Calculated properties

## Ge3SiO8 [P3221], (01-11) surface
r²SCAN results
surface energy: 1.6 J/m2